Calculated properties

Calculations on the P_Si-P_Si associate in beta-Si3N4 [No. 176] (most stable configuration of each charge state) with HSE06 (remark: the pair may not be bound; not checked against measurements) yield a change in formation energy at a hydrostatic volume change of -1.5% (charge +2, Fermi level at the valence band top) of -140 meV, a change in formation energy at a hydrostatic volume change of +1.5% (charge +2, Fermi level at the valence band top) of 135 meV, a change in formation energy at -2% biaxial strain in the (001) plane (charge +2, Fermi level at the valence band top) of -223 meV, a change in formation energy at +2% biaxial strain in the (001) plane (charge +2, Fermi level at the valence band top) of 209 meV, a change in formation energy at -1% strain under uniaxial stress along [100] in the most favourable orientation (charge +2, Fermi level at the valence band top) of -36 meV and a change in formation energy at +1% strain under uniaxial stress along [100] in the most favourable orientation (charge +2, Fermi level at the valence band top) of 25 meV.
Calculations on an In atom (bonded to 4 O and 1 H; to 5 O without the defect; 2.21 Å from the defect) at an O vacancy holding one H (charge -1; as H on metal; the missing O was bonded to 2 In and 1 Ga; nearest metals Ga at 1.6 Å, In at 2.3 Å, Ga at 3.3 Å, In at 3.6 Å and In at 3.7 Å) in amorphous InGaZnO4 of low density (4.75 g/cm³) with r2SCAN (remark: not checked against measurements; a learned potential made the glass; metals trap two of the electrons, and in HSE06 such forms are almost never as stable as charge +1; without the cell's charged background, about 0.2 eV higher per unit of positive charge; with the core hole its sign may differ) yield an initial-state In 1s binding-energy shift (relative to its element's mean in the defect-free film) of 0.21 eV and an initial-state In 1s binding-energy shift (relative to the same atom without the defect) of 0.20 eV.
Calculations on the reaction Si-N + H2O → Si-OH + H-N of one molecule with one Si-N bond in glassy Hf2Si2O5N2 (single representative site, d(Si–N) = 1.7 Å, attacked Si coordination: 2 O + 2 N, leaving N coordination: 3 Si, ∠Si–N–Si = 122° and 123° to the breaking bond) with r²SCAN on r²SCAN+rVV10 geometries (remark: barely checked against measurements; a learned potential made the glass; other bonds change too; probably about 0.2 eV too low, to judge by coupled cluster on molecules; the search is unsure in glasses with a metal; the highest of 2 saddles; includes the molecule's move from another atom, where it may react more easily; the attacked bond doesn't fully break; a higher saddle may lie on the way) yield an activation barrier (from the molecule's lowest state beside the bond) of 2.74 eV.
With ωB97M-V/SMD//B3LYP-D4, we obtain for the cleavage of the Si–Sn bond by aqueous F⁻ in the Si(OH)3-SnH3 cluster model of SiGeSn (with 3 extra explicit water molecules and 1 M etchant, via an associative route) (remark: this method missed its lab check) a Gibbs energy barrier at 25 °C (largest rise from the reactants or any minimum reached first) of 37.4 kJ/mol and a log10 of the Eyring rate per bond in s⁻¹ (25 °C, 1 mol/L of etchant) of 6.2.
With r²SCAN on r²SCAN+rVV10 geometries, we obtain for a C atom (in CHO; bonded to H and O, and to Ir of the surface) of reacted HCHO (split into CHO (on Ir) and H (on Ir)) on clean Ir(111) surface (adsorption density 0.98 nm⁻²) (remark: other products may be lower) a Bader charge of C (ground state) of 0.73 e, a Bader charge of C (with the core hole, counting its charge) of -0.17 e and an adsorbate's gain of Bader electrons with the core hole (which overstates the charge transfer) of 1.08.
Calculations on C_Se in free-standing puckered monolayer GeSe with dielectric-dependent range-separated hybrid r²SCAN (remark: an unsure charge correction; a charge is only barely stable; such values missed their lab check) yield a transition level above valence band (+2/+1) of -0.21 eV, a transition level below conduction band (+2/+1) of 2.86 eV and a transition level relative to the vacuum level (+2/+1) of -5.72 eV.
Calculations on the reaction SiHCl3(g) → SiCl3* + H* (dissociative adsorption) at the two atoms of one dimer (bare Ge and bare Ge) on H-terminated Si(001)-(2×1) except at the reaction site (2.36 nm² surface cell) with RPBE//r²SCAN+rVV10 (remark: not checked against measurements) yield an adsorption energy before reaction (negative if bound) of 0.36 eV and a reaction energy (from the separated reactants to the product) of -0.93 eV.
Calculations on the aqueous cleavage of the Si-As bond of SiH2(OH)-AsH2 (a cluster model of arsenic-doped silicon) by F⁻ (with 3 extra explicit water molecules and 1 M etchant, via an associative route) with DLPNO-CCSD(T)/CBS//B3LYP-D4 plus ωB97M-V/SMD solvation (remark: this method missed its lab check; the change with temperature is unreliable) yield a log10 of the Eyring rate per bond in s⁻¹ (80 °C, 1 mol/L of etchant) of 3.7.
With r2SCAN, we obtain for an O atom (bonded to 2 In and 2 Zn; 3.14 Å from the defect) at interstitial H (charge -1; as H on metal; nearest metals Zn at 1.6 Å, Zn at 1.9 Å, In at 2.7 Å, Zn at 2.9 Å and Zn at 2.9 Å) in a-In-Zn-O (cation ratio In:Zn = 1:3) (remark: not checked against measurements; a learned potential made the glass; usually not the lowest form at this charge; includes a lasting rearrangement of the glass; without the cell's charged background, about 0.2 eV higher per unit of positive charge; with the core hole its sign may differ) an initial-state O 1s binding-energy shift (relative to its element's mean in the defect-free film) of -0.51 eV and an initial-state O 1s binding-energy shift (relative to the same atom without the defect) of 0.10 eV.
With HSE06, we obtain for the N_O-Mg_Si associate in low quartz (SiO2) (charge -1, spin 1, about C1 symmetry, nucleus: Mg with 3 O at 1.84 to 1.86 Å and 1 N at 2.12 Å, part of the defect, 2.12 Å from the atom with the most spin) a quadrupole coupling eQVzz/h of ²⁵Mg of 22.0 MHz, a field-gradient asymmetry η of 0.28, a net spin on the atom (in its Voronoi cell) of 0.003 electrons, a net s spin on the atom (in its PAW sphere) of -0.001 electrons, a net p spin on the atom (in its PAW sphere) of -0.001 electrons and a net d spin on the atom (in its PAW sphere) of 0.001 electrons.
With HSE06 on r²SCAN geometries, we obtain for an O atom (bonded to 2 In and 1 Ga; 2.94 Å from the defect) at an O vacancy (charge +2; the missing O was bonded to 4 In; nearest metals In at 2.4 Å, Ga at 2.4 Å, In at 2.6 Å, In at 2.7 Å and In at 2.7 Å) in non-crystalline In–Ga–Zn oxide with [In]:[Ga]:[Zn] = 3:1:1 (remark: such values missed their lab check; a learned potential made the glass; the structure isn't a minimum in HSE06) a quadrupole coupling C_Q of ¹⁷O of -3.54 MHz.
Calculations on an As dangling bond (backed by one Al, one Ga and one In) near the interface of Al2O3 on As-terminated In0.5Ga0.5As(001) (1.0 Å into the In0.5Ga0.5As from interface 2, the lower As-terminated (001) face of In0.5Ga0.5As against Al2O3, total charge 0, reaction: As-H → bare As + H in a nearby bond) with HISS (remark: one path at one site in one model; the bonds that change differ from those named; an end point may not be fully relaxed; the path dips below its end; the products have a lower arrangement; not checked against measurements) yield a reaction energy (final less initial state) of 0.64 eV.
With r²SCAN+rVV10, we obtain for an Al_Hf + V_O complex at the (010)-plane 180° domain wall in Pca2₁ orthorhombic HfO2 (same sign of tetragonal distortion in both domains, no polar-layer offset, defect of charge +1 at fractional coordinates (0, 0, 0) and (0.25, -0.25, -0.25) of the paraelectric parent, 3-coordinated oxygen site, wall area 53 Å² per defect) a shortest bond of Al (at its best place at the wall) of 1.83 Å, a Bader charge of Al (at its best place at the wall) of 2.58 e, a shortest bond of Al (in its preferred domain) of 1.82 Å and a Bader charge of Al (in its preferred domain) of 2.58 e.
Calculations on the aqueous cleavage of the Si-Si bond of Si(SiH3)3-SiH3 (a cluster model of silicon) by water (3 further explicit waters, in pure water, an alternative to the lowest path found, direct path with no adduct) with LC-ωPBE-D3(BJ)/SMD//B3LYP-D4 (remark: this method missed its lab check) yield a Gibbs energy barrier at 25 °C (largest rise from the reactants or any minimum reached first) of 168.6 kJ/mol.
With r²SCAN (VASP), we obtain for substitutional Ca on the Ga site at the (111) intrinsic stacking fault in cubic GaAs [No. 216] (net charge -1 e) a Bader charge of Ca (on the site nearest the fault plane) of 1.4 e, a shortest Ca-As distance (on the site nearest the fault plane) of 2.740 Å, a displacement of Ca off its site (on the site nearest the fault plane) of 0.08 Å, a Bader charge of Ca (far from the fault) of 1.4 e, a shortest Ca-As distance (far from the fault) of 2.729 Å and a displacement of Ca off its site (far from the fault) of 0.04 Å.
Calculations on CH2CHC(ads) → CHCHC(ads) + H(ads) on the Ru(10-15) surface with r²SCAN+rVV10//rev-vdW-DF2 (remark: not checked against measurements) yield a reaction energy (each species adsorbed separately) of -0.30 eV.
Calculations on the reaction COH* → OH* + C* on Mo(111) with optB88-vdW//rev-vdW-DF2 (remark: the same calculation in rev-vdW-DF2 missed its lab check) yield an activation barrier from the adsorbed reactant of 0.30 eV.
With HISS, we obtain for an H interstitial near the interface of pseudomorphic Al0.25Ga0.75As with GaAs(001) (5.6 Å into the Al0.25Ga0.75As from interface 1, bonded to 1 As + 1 Ga at charge +1, bonded to 1 Al at charge -1) (remark: one site in one model; shallow levels aren't counted) a stable charge with the Fermi level at the VBM of GaAs of 1 e and a stable charge with the Fermi level at the CBM of GaAs of -1 e.
With r2SCAN, we obtain for a freestanding [110]-oriented nanowire, 0.98 nm in diameter, of cubic TiN [No. 225] (24 atoms per unit cell, composition Ti12N12) (remark: magnetic here, unlike the bulk, perhaps spuriously) a mean change in bond length on relaxing from the ideal cut of -1.8 % and a largest distance between nuclei across the wire of 9.0 Å.
With r²SCAN+rVV10, we obtain for the Ag_i defect in alpha-GeTe a Bader charge of the Ag atom (defect charge +1) of 0.10 e and a Bader charge of the Ag atom (defect charge -1) of 0.03 e.
With r²SCAN-D4/SMD//B3LYP-D4 with no outer waters, we obtain for [CoF(H2O)5]⁺ + F⁻ ⇌ [CoF2(H2O)4] + H2O in water (remark: the same calculation in ωB97M-V/SMD missed its lab check; the method's mean absolute error on like measurements is 8.8 log units) a log10 of the binding constant at 25 °C of 11.3.
Calculations on the etch step HBr(g) → Br (on 1 Hf) + H (on 1 O) (HBr splitting its H-Br bond, starting over Hf and O) on hydroxylated monoclinic HfO2(001) surface bearing 7.6 bridging OH/nm² (1.06 nm² surface cell) with ωB97M-V//r²SCAN+rVV10 (remark: not checked against measurements) yield a reaction energy (from the separated reactants to the product) of -1.70 eV.
Calculations on gaseous Zn(O2CH)⁺ (singlet, cation of: (formato)zinc) with ωB97X-D3(BJ) yield a Hirshfeld charge on the Zn atom of 1.08 e and a Hirshfeld charge on the formato ligand of -0.08 e.
Calculations on the reaction Ti(N(CH3)2)4* → Ti(N(CH3)2)3* + N(CH3)2* on Si-terminated C54-TiSi2(111) precovered with 8.8 Si per nm² (surface cell area 1.82 nm²) with RPBE//rev-vdW-DF2 (remark: the surface itself rearranges; the barrier may be far too high, as the path may not begin at the reactant's lowest pose; the search may have missed a lower arrangement of the layer; DFT didn't follow the whole path) yield a reverse activation barrier from the separately adsorbed products of 0.80 eV.
Calculations on an O atom (bonded to 3 Ga; 2.96 Å from the defect) at an O vacancy (charge 0; the missing O was bonded to 3 Ga; nearest metals Ga at 1.5 Å, Ga at 1.7 Å, Ga at 2.3 Å, Ga at 3.1 Å and Zn at 3.1 Å) in non-crystalline In–Ga–Zn oxide with [In]:[Ga]:[Zn] = 1:4:1 with r2SCAN (remark: such values missed their lab check; a learned potential made the glass) yield a quadrupole coupling C_Q of ¹⁷O of 4.93 MHz and a field-gradient asymmetry η of 0.76.
Calculations on the Va_Al-Y_Al associate in wurtzite AlN [No. 186] (net spin moment: 1 μB for charge -2, 0 μB for charge -3, metastable defect configuration for charge -3) with DD-r²SCAN (remark: such barriers missed their lab check, and real ones can be far lower) yield a Marcus capture barrier (electron capture at charge -2) of 0.92 eV and a Marcus capture barrier (hole capture at charge -3) of 1.19 eV.
Calculations on F adsorbed on clean Cu(110), coverage 5.6 nm⁻² (0.72 nm² surface cell) with RPBE//r²SCAN+rVV10 (remark: r2SCAN+rVV10 missed its lab check on level shifts) yield a work function of 6.17 eV and a change in work function from the unmodified surface of 1.87 eV.
Calculations on an O atom (bonded to 2 In and 1 Ga; 3.63 Å from the defect) at an O vacancy (charge 0; the missing O was bonded to 2 In and 2 Zn; nearest metals In at 1.7 Å, In at 2.2 Å, Zn at 2.2 Å, Zn at 2.6 Å and In at 3.4 Å) in non-crystalline In–Ga–Zn oxide with [In]:[Ga]:[Zn] = 4:2:3 with r2SCAN (remark: not checked against measurements; a learned potential made the glass; with the core hole its sign may differ) yield an initial-state O 1s binding-energy shift (relative to its element's mean in the defect-free film) of -0.31 eV and an initial-state O 1s binding-energy shift (relative to the same atom without the defect) of 0.08 eV.
Calculations on the gas-phase protolysis MoO2Cl2 + (CH3)2NNH2 → MoO2(CH3N(CH3)NH)Cl + HCl with ωB97X-D3(BJ) yield an activation entropy at 298 K and 1 bar (from separated reactants, singlet path) of -187.6 J/(mol K) and a zero-point contribution to the activation enthalpy (from separated reactants, singlet path) of -6.7 kJ/mol.
With optB88-vdW//rev-vdW-DF2, we obtain for AlH3Br(ads) → AlH3(ads) + Br(ads) on the W(110) surface (remark: this method puts whole depositions too far uphill) a reaction energy (each species adsorbed separately) of -0.20 eV.
Calculations on an SnS-type monolayer of SnS (relaxed from a polar start) with HSE06 on r²SCAN+rVV10 geometries (remark: not checked against measurements) yield a calculated band gap of 2.21 eV.
With HSE06 (partly with r²SCAN force constants) + T-matrix, we obtain for the Sn_Si defect in 4H-SiC [No. 186] (4H, hexagonal silicon site, neutral charge state) (remark: not checked against measurements; from a small supercell, whose images affect the defect strongly) a resonant phonon-scattering frequency of 4.7 THz.